Simulation summary

crystal	symmetry	theory	remark	ΔE<sub>f</sub> [eV/atom]
NbP	I4<sub>1</sub>md, no. 109	PET-MAD-S 1.6 (machine-learned potential)	-	-1.11
HgCd<sub>3</sub>S<sub>3</sub>Te	Cm, no. 8	SevenNet-l3i5 (machine-learned potential)	-	-0.46
Sn<sub>6</sub>C<sub>5</sub>Ge	P3m1, no. 156	rVV10	-	0.76
Be<sub>3</sub>Sn	P-6m2, no. 187	PBE	doubtful: it includes the strain energy of another functional's geometry	0.77
TiSiC<sub>2</sub>	P6<sub>3</sub>mc, no. 186	SevenNet-0 (machine-learned potential)	-	-0.24
PbNiHfO<sub>4</sub>	I4mm, no. 107	PBE	doubtful: it includes the strain energy of another functional's geometry	-1.78
antiperovskite ZnCNi<sub>3</sub>	-	PBE	-	-0.08
MoAs2	I4/mmm	PBE+D3(BJ)	-	-0.05
InGaSb<sub>2</sub>	P3m1, no. 156	LDA	-	-0.08
InAlP<sub>2</sub>	P-4m2, no. 115	MS2	-	-0.47
VSi	F-43m, no. 216	PBEsol	doubtful: it includes the strain energy of another functional's geometry	1.11
Ba<sub>2</sub>SrHf<sub>3</sub>O<sub>9</sub>	P-3m1, no. 164	PBE	doubtful	-3.38
Ta5N6	P63/mcm	vdW-DF-C09	doubtful: it includes the strain energy of another functional's geometry	-1.60
CuPt-ordered In<sub>2</sub>AsSb	-	PBEsol	-	-0.11
B2NAs	C2/m	rVV10	-	-0.06
TiNb<sub>4</sub>VN<sub>6</sub>	Pmm2, no. 25	PET-OMAD-S (machine-learned potential)	-	-1.30
TaSbO<sub>5</sub>	Cmcm, no. 63	r2SCAN	doubtful: it includes the strain energy of another functional's geometry	-2.25
LiLa<sub>2</sub>ZnGa<sub>2</sub>	P-6m2, no. 187	PBE	-	-0.42
SrAl<sub>2</sub>HfO<sub>6</sub>	Imm2, no. 44	PBE	-	-3.03
MoNbS<sub>4</sub>	P-6m2, no. 187	r2SCAN	doubtful: it includes the strain energy of another functional's geometry	-1.10
LiAgH<sub>2</sub>	Pmn2<sub>1</sub>, no. 31	PBE	-	-0.13
AuInF<sub>4</sub>	Cmmm, no. 65	r2SCAN	doubtful: it includes the strain energy of another functional's geometry	-1.87
Li<sub>4</sub>CaCdSn<sub>2</sub>	R-3m, no. 166	PBE+rVV10L	-	-0.40
Ga<sub>3</sub>NPSb	P3m1, no. 156	PET-MAD-S 1.6 (machine-learned potential)	-	-0.09
BaSrZrNbO<sub>6</sub>	P4mm, no. 99	LDA	-	-3.57
RbHg<sub>4</sub>As<sub>3</sub>	P4/mmm, no. 123	LAK	doubtful: it includes the strain energy of another functional's geometry	0.15
HfTa<sub>3</sub>Si<sub>2</sub>Ge<sub>2</sub>	Pm, no. 6	PET-MAD-S 1.6 (machine-learned potential)	-	-0.40
Mg<sub>3</sub>Cu<sub>4</sub>O<sub>7</sub>	R3m, no. 160	MACE-MPA-0 (machine-learned potential)	-	-1.48
B6N5As	R32	PET-OMat-S (machine-learned potential)	doubtful: it includes the strain energy of another functional's geometry	-0.68
W<sub>2</sub>IrAg	Pmm2, no. 25	PBE	-	0.24
NbV<sub>3</sub>Si<sub>4</sub>	Pmmm, no. 47	PET-OMat-S (machine-learned potential)	-	-0.29
GaAl<sub>5</sub>N<sub>6</sub>	P31m, no. 157	PBEsol+D3	doubtful: it includes the strain energy of another functional's geometry	-1.55